Within r2SCAN, Au2TiAl (Fm-3m) is found to have a D_calc of 11.81 g cm⁻³, an energy relative to competing phases of 41 meV per atom, an atomization energy per atom of 4.24 eV/atom and a Fermi-level density of states of 0.45 per eV per atom.